First-principles data

When CoFe2Ni3Re4 [P4mm] is calculated with HISS, the computed VBM–CBM gap is 0.0 eV.
When BaMgAg2Al [I-4m2] is calculated with r²SCAN, the computed VBM–CBM gap is 0.0 eV.
We ran mBJ on CaB4O7 [Cmcm] (+3.6% biaxial strain in the (001) plane) and found that its computed VBM–CBM gap is 7.9 eV.
When NbO10V3 [P1] (at 1.5 GPa) is calculated with HSE, the computed VBM–CBM gap is 3.2 eV.
When AlInCr2O8 [P-3m1] (on the lattice of ScInCr2O8) is calculated with HSE, the computed VBM–CBM gap is 2.8 eV.
When hematophanite-type BrFe3O8Pb4 (at 3 GPa) is calculated with r²SCAN, the computed VBM–CBM gap is 0.0 eV.
We ran GGA-PBEsol on As4LaSc3Se4 [Pm] and found that its computed VBM–CBM gap is 0.0 eV.
When CoCu4Sr [P-6m2] is calculated with GGA-PBEsol, the computed VBM–CBM gap is 0.0 eV.
We ran HSE on In3O6Sc [R-3] (at the lattice parameters of Y3ScO6) and found that its computed VBM–CBM gap is 2.8 eV.
When Co2Ni3Pd3 [P2/m] (ε_[010] = -2%, uniaxial) is calculated with r²SCAN, the computed VBM–CBM gap is 0.0 eV.
We ran r2SCAN+D3(BJ) on C6H16O14 [P-1] (at 0.5 GPa) and found that its computed VBM–CBM gap is 5.7 eV.
We ran HSE on Mn2IrRh2PtAl2 [P-4m2] (P-4m2 order with 67% unlike pairs) and found that its computed VBM–CBM gap is 0.0 eV.
We ran HSE on AlGaIn2S4 [C2] (ordered, space group C2, 100% unlike pairs) and found that its computed VBM–CBM gap is 1.1 eV.
When MnRh2Ga [Fm-3m] (spins up-up-down-down) is calculated with N12, the computed VBM–CBM gap is 0.0 eV.
We ran PBEsol+DMFT on Ca4Hf3O11Ti [Pm] and found that its computed VBM–CBM gap is 0.0 eV.
When Cl6KRbTi [I-4] (at the lattice parameters of RbKZrCl6) is calculated with RS-DDH+SOC, the computed VBM–CBM gap is 5.0 eV.
When HfKO6TiY [F-43m] (at 4 GPa) is calculated with QSGW, the computed VBM–CBM gap is 4.9 eV.
As measured, Mn3Sn (P63/mmc) at ambient pressure has a band gap of 0 eV (a metal, no gap). We ran MS2 on hexagonal Mn3Sn [P63/mmc] (at 2 GPa) and found that its computed VBM–CBM gap is 0.0 eV.
When BLiSe2 [I-42d] is calculated with EV93, the computed VBM–CBM gap is 2.4 eV.
Measurements on unstrained VC0.5 (alloy, orthorhombic, Pbcn) find a band gap of 0 eV (a metal, no gap). We ran DFT-LDA on CV2 [P-3m1] (ε_[0001] = -2.4%, uniaxial) and found that its computed VBM–CBM gap is 0.0 eV.
We ran r²SCAN on Hf2Ti4NiSb [Pm] (-0.8% biaxial strain in the (100) plane) and found that its computed VBM–CBM gap is 0.0 eV.
We ran HSE on In4SnSb2Se [I-42m] and found that its computed VBM–CBM gap is 0.2 eV.
When Hg2Cd3S3Se2 [R3m] is calculated with HSE, the computed VBM–CBM gap is 0.9 eV.
When OsS2Br12 [C2/m] (at 0.5 GPa) is calculated with rVV10, the computed VBM–CBM gap is 0.2 eV.